Computed values

Na2YAgI2Br4 (P1)
functional: GGA-PBEsol
static dielectric constant ε_0: 8

BaCaBi2O4I2 (Amm2), +3% biaxial strain in the (001) plane
functional: GGA-PBEsol
static dielectric constant ε_0: 19

La4O4TeS (Cmmm, no. 65)
functional: GGA-PBEsol
static dielectric constant ε_0: 41

Na2CaCl4 (Cmmm, no. 65)
functional: r²SCAN
static dielectric constant ε_0: 5

scheelite-type BaWO4, -2% isotropic strain within the (001) plane
functional: r²SCAN
static dielectric constant ε_0: 9
observed: unstrained BaWO4 (I41/a): static permittivity = 8.2 (ceramic, microwave frequency, sintered)

RbCsAg3AuP2 (Cm, no. 8)
functional: GGA-PBEsol
remark: doubtful
static dielectric constant ε_0: 14

ordered Cd0.5Zn0.5S (Cm, no. 8)
functional: GGA-PBEsol
static dielectric constant ε_0: 10

KAuC2 (P4/mmm, no. 123)
functional: r²SCAN
static dielectric constant ε_0: 8

Rb2PdAsP (P21/m, no. 11), +2.4% isotropic strain within the (001) plane
functional: r²SCAN
static dielectric constant ε_0: 12

MgBi2O4 (C2/m, no. 12)
functional: r²SCAN
static dielectric constant ε_0: 28

Na2GeMoN4 (I-4, no. 82), +0.8% uniaxial strain parallel to [001]
functional: GGA-PBEsol
static dielectric constant ε_0: 13

K2CaMgF6 (Fm-3m, no. 225)
functional: r²SCAN
static dielectric constant ε_0: 10

Ba6MgZnS8 (R32)
functional: GGA-PBEsol
static dielectric constant ε_0: 13

LiBaOH (P4/nmm, no. 129)
functional: r2SCAN+D4
static dielectric constant ε_0: 20

InSeO3F (P21/m, no. 11)
functional: r²SCAN
static dielectric constant ε_0: 8

scheelite LuVO4, ε_biax = +2.4% in the (110) plane, all other strains zero
functional: GGA-PBEsol
static dielectric constant ε_0: 19

CsNa2BiBr6 (R3, no. 146)
functional: r2SCAN+D4
static dielectric constant ε_0: 8

KMg4P3 (R-3m, no. 166)
functional: GGA-PBEsol
static dielectric constant ε_0: 13

Na2LiAg2AuC6 (C2)
functional: GGA-PBEsol
static dielectric constant ε_0: 6

LiLa2AuO2Te2 (P-4m2, no. 115), ε_biax = +1.5% in the (001) plane, all other strains zero
functional: GGA-PBEsol
remark: doubtful
static dielectric constant ε_0: 23

Ge2N2O (Cmc21, no. 36), +2% uniaxial deformation along [010], cell otherwise fixed
functional: r²SCAN
static dielectric constant ε_0: 7

AlScN2 (C2/m)
functional: r²SCAN
static dielectric constant ε_0: 48

LiCuInAlTe4 (I-4, no. 82), +1% uniaxial strain parallel to [110]
functional: GGA-PBEsol
remark: doubtful
static dielectric constant ε_0: 11

Cd2MgZnS2Se2 (Pm)
functional: GGA-PBEsol
remark: doubtful
static dielectric constant ε_0: 9